r2SCAN+rVV10 gives Mo(CO)6 adsorbed on a full inhibitor layer of acetic acid (bound by AcOH + OH* → C2H3O2* + H2O; 5.4 per nm²), less one molecule per cell, on amorphous Al2O3 with 7.2 OH/nm² (lateral cell area: 1.11 nm²) (remark: one patch of a glass that a learned potential made; the reference layer relaxed to a lower form; the slab has a lower form) a d(O_ads–Al_surf), shortest of 3.11 Å, a Mo height of the precursor above the pristine layer's top heavy atom of 0.6 Å and an adsorbate net charge from Bader analysis of -0.03 e.